| crystal | expt. | method | modulus of elasticity in shear (isotropic) [GPa] | E_iso [GPa] | isotropic Poisson ratio ν | elastic constant C11 [GPa] | elastic constant C12 [GPa] | elastic constant C13 [GPa] |
|---|---|---|---|---|---|---|---|---|
| zinc-blende BP | shear modulus = 136 GPa, Young's modulus = 324 GPa, Poisson's ratio = 0.19, C11 = 315 GPa (293 K), C12 = 100 GPa (293 K) | RPBE | 158 | 355 | 0.119 | 330 | 67.9 | 67.9 |
| m-ZrO₂ | shear modulus = 97 GPa (monoclinic, polycrystal, extrapolated to zero porosity), Young's modulus = 244.2 GPa (monoclinic, polycrystal, 298 K), Poisson's ratio = 0.3 (monoclinic, ceramic) | PBE+D3 | 86.9 | 223 | 0.284 | 296 | 164 | 77.8 |